r2SCAN+U run on CeTi₂O₅ (space group #2) finished: volume per atom = 14 Å³ per atom
r2SCAN meta-GGA run on Li₄GaF₇ (space group #216) finished: energy separation between the two highest valence bands = 0.00 eV
r2SCAN meta-GGA run on Mn2Pt5In (space group Pbam) finished: magnitude of ms(Mn) with SOC = 4.11 Bohr magnetons, magnitude of ms(Pt) with SOC = 0.19 Bohr magnetons, total spin magnetization with SOC = 9.20 μB per formula unit
r2SCAN meta-GGA run on Sr₃Pt₂Ge₂ (space group #71) finished: theoretical band-gap energy (incl. SOC) = 0.00 eV
r2SCAN meta-GGA run on Sc₂Ni₃Ge (space group #166) finished: real part of the dielectric constant at a wavelength of 633 nm = -3.5, Im(ε) at 633 nm = 16
r2SCAN meta-GGA run on Co2SnGe (space group P21/c) finished: imaginary dielectric function ε2 (interband only) at 3 eV = 14, imaginary dielectric function ε2 (interband only) at 5 eV = 14
r2SCAN meta-GGA run on Ba₂RhRuO₆ (space group #12) finished: magnetic moment per atom = 0.0 μ_B/atom
r2SCAN meta-GGA run on SrCu₂Zn₄ (space group #139) finished: enthalpy of formation = -0.1 eV per atom
r2SCAN meta-GGA run on Ru2HfGa (space group P4/mmm) finished: wavelength of the reflectance dip = 690 nm, reflectivity at the dip = 37 %
r2SCAN meta-GGA run on CuFeTeO₆ (space group #102) finished: site-averaged Cu spin moment (incl. induced contributions) = 1.6 Bohr magnetons, site-averaged Fe spin moment (incl. induced contributions) = 4.6 Bohr magnetons
r2SCAN meta-GGA run on CrCoGe (space group #194) finished: imaginary dielectric function ε2 (interband only) at 3 eV = 12, imaginary dielectric function ε2 (interband only) at 5 eV = 9.6
r2SCAN meta-GGA run on Ti4NiZn5 (space group P4/mmm) finished: bulk modulus K = 122 GPa
r2SCAN meta-GGA run on Mo₄MnSi₃ (space group #140) finished: ⟨q_Bader⟩(Mo) = 0.34 e, ⟨q_Bader⟩(Mn) = 0.34 e, ⟨q_Bader⟩(Si) = -0.56 e
r2SCAN+rVV10 run on Cs₃NbCl₇ (space group #127) finished: minimum Nb–Cl interatomic distance = 2.41 Å, minimum Cs–Cl interatomic distance = 3.42 Å
r2SCAN+U+rVV10 run on RbNaFe₂Br₈ (space group #12) finished: Vzz(Rb) = -3.62 ×10²¹ V/m², EFG asymmetry parameter η at the Rb site = 0.87, magnitude of e²qQ/h at the Rb site = 11.7 MHz, highest NQR transition frequency for Rb = 6.54 MHz, Vzz(Na) = -0.20 ×10²¹ V/m², EFG asymmetry parameter η at the Na site = 0.08
r2SCAN meta-GGA run on Hf₂CoIr₂CuGa₂ (space group #115) finished: plasma frequency = 3.93 eV, Fermi velocity vF (rms) = 4.71 ×10⁵ m/s, ρλ = 15.3 ×10⁻¹⁶ Ω m², min. plasma freq. = 3.92 eV, maximum plasma energy ħω_p = 3.93 eV, electrical resistivity times electron mean free path (ρ·λ) for transport along the best axis = 15.3 ×10⁻¹⁶ Ω m²
r2SCAN+rVV10 run on La6SnS5 (space group C2/m) finished: ⟨q_Bader⟩(La) = 1.58 e, ⟨q_Bader⟩(Sn) = -1.77 e, ⟨q_Bader⟩(S) = -1.54 e
r2SCAN + spin-orbit coupling run on RbKMg2Sb2 (space group P4mm) finished: hole-band spin splitting = 0.00 meV, spin splitting ΔCB = 0.00 meV
r2SCAN meta-GGA run on CsAsF₄ (space group #4) finished: energy separation between the two highest valence bands = 0.00 eV
r2SCAN meta-GGA run on YRuP (space group #62) finished: plasma frequency = 2.12 eV, Fermi velocity vF (rms) = 2.77 ×10⁵ m/s, ρλ = 32.3 ×10⁻¹⁶ Ω m², min. plasma freq. = 1.71 eV, maximum plasma energy ħω_p = 2.30 eV, electrical resistivity times electron mean free path (ρ·λ) for transport along the best axis = 26.6 ×10⁻¹⁶ Ω m²
r2SCAN meta-GGA run on RhPd6Au (space group P4/mmm) finished: m(Rh) = 1.37 Bohr magnetons, m(Au) = 0.05 Bohr magnetons
HSE06 hybrid DFT run on CsNaAgF6 (space group C2) finished: theoretical energy gap = 2.2 eV
r2SCAN meta-GGA run on Ti₄ZnAlO₂ (space group #187) finished: Ti 3d orbital occupancy per atom = 2.9, barycentre of the filled part of the Ti 3d band referenced to the Fermi energy = -1.97 eV, Zn 3d orbital occupancy per atom = 9.9, barycentre of the filled part of the Zn 3d band referenced to the Fermi energy = -7.07 eV, Al 3p orbital occupancy per atom = 2.3, barycentre of the filled part of the Al 3p band referenced to the Fermi energy = -3.17 eV
r2SCAN+rVV10 run on Tl₂ErBr₅ (space group #15) finished: me* (DOS) = 1.5 mₑ, effective density of states at the conduction band edge at room temperature = 4.6e+19 cm⁻³, energy of the next conduction band above the lowest one = 0.25 eV, hole effective mass mp* = 2.9 mₑ, effective hole mass for density of states calculations = 7.0 mₑ, NV (300 K) = 4.6e+20 cm⁻³
r2SCAN meta-GGA run on Mg₂PuIrO₈ (space group #65) finished: me* (DOS) = 7.8 mₑ, effective density of states at the conduction band edge at room temperature = 5.5e+20 cm⁻³, energy separation to the next conduction band of the same spin = 0.20 eV, hole effective mass mp* = 2.8 mₑ, effective hole mass for density of states calculations = 3.4 mₑ, NV (300 K) = 1.6e+20 cm⁻³
r2SCAN meta-GGA run on ScTiCu (space group #129) finished: unscreened intraband plasma energy = 3.78 eV, smallest principal Drude plasma energy ħω_p = 2.70 eV, energy of the lowest plasmon mode = 13.90 eV, −Re(ε)/Im(ε) at a wavelength of 633 nm = 0.22, solar absorptance at zero transmittance = 41 %, luminous transmittance of a 10 nm thick film = 28 %
r2SCAN meta-GGA run on Cs3(BF4)F2 (space group Cmc21) finished: Cs 5p orbital occupancy per atom = 5.9, normalized first moment of the occupied Cs 5p projected density of states about the VBM = -5.51 eV, B 2p orbital occupancy per atom = 0.8, normalized first moment of the occupied B 2p projected density of states about the VBM = -6.33 eV, F 2p orbital occupancy per atom = 5.7, normalized first moment of the occupied F 2p projected density of states about the VBM = -2.80 eV
HSE06 hybrid DFT run on ordered NiSb₀.₅As₁.₅ (space group #6) finished: theoretical energy gap = 0.0 eV
r2SCAN meta-GGA run on Ba₅La₃Ga₄O₁₆ (space group #1) finished: ⟨q_Bader⟩(Ba) = 1.57 e, ⟨q_Bader⟩(La) = 2.17 e, ⟨q_Bader⟩(Ga) = 1.83 e, ⟨q_Bader⟩(O) = -1.36 e
r2SCAN shifted to the HSE06 gap run on Ga₂Al₂As₂O₉ (space group #55) finished: E_onset (direct absorption, α = 1/μm) = 5.24 eV, theoretical absorption onset relative to the band gap = 0.25 eV, E_onset (direct absorption, α = 10/μm) = 5.76 eV, direct absorption coefficient at 589 nm = 0.00 per μm, ideal solar cell efficiency η (thickness L = 0.5 μm, direct absorption) = 0.0 %
r2SCAN+rVV10 run on TlTaSe₃ (space group #62) finished: effective mass of electrons = 0.61 mₑ
r2SCAN meta-GGA run on MoMnCo₂ (space group #225) finished: DOS(EF) = 0.30 per eV per atom